Calculations on a neutral sulfur vacancy (V(S)) (site 2 of 6) in WMo3S6Se2 in Cm (24-atom cell, chemical potentials of the pure elements) with vdW-DF-C09 yield a defect formation energy of 3.87 eV.
Calculations on Hf2ZrCN2 in Pm with DFT (PBEsol) yield a volume of 11.8 Å³ per atom.